CeGeO4 (I41/a): calculated and measured properties

Lattice constant c: measured: 11.17 Å (scheelite type); 11.167 Å (scheelite type) | calculated: DFT-PBEsol 11.14 Å
Lattice constant a: measured: 5.05 Å (scheelite type); 5.045 Å (scheelite) | calculated: DFT-PBEsol 5.068 Å